DFT results

## monoclinic zirconium oxide, Sc replacing Zr (ScZr), charge +1, spin 1, about C1 symmetry, nucleus: Zr with 7 O at 2.06 to 2.25 Å, 2.19 Å from the atom with the most spin
DFT-HSE06 results
remark: a lower, rearranged state exists; the isotropic part is numerically unsure by about 3 MHz; the isotropic part lacks core polarization
principal ⁹¹Zr hyperfine value (smallest in size): 4.89 MHz
principal ⁹¹Zr hyperfine value (middle in size): 5.16 MHz
principal ⁹¹Zr hyperfine value (largest in size): 5.97 MHz

## HfZrO4 (hafnium zirconate) (space group Pc, no. 7), complex of F replacing O and N replacing O (FO–NO), polar orthorhombic phase, Hf and Zr in alternate (001) planes, charge +1, spin 1/2, on the O site with 1 Hf and 2 Zr at a mean 2.11 Å and the O site with 2 Hf and 1 Zr at a mean 2.11 Å, about C1 symmetry, nucleus: Zr with 6 O at 2.03 to 2.30 Å and 1 N at 2.22 Å, 2.22 Å from the atom with the most spin
DFT-HSE06 results
remark: this charge is never the stable one; the isotropic part is numerically unsure by about 3 MHz; the isotropic part lacks core polarization
principal ⁹¹Zr hyperfine value (smallest in size): 8.94 MHz
principal ⁹¹Zr hyperfine value (middle in size): 10.4 MHz
principal ⁹¹Zr hyperfine value (largest in size): 11.1 MHz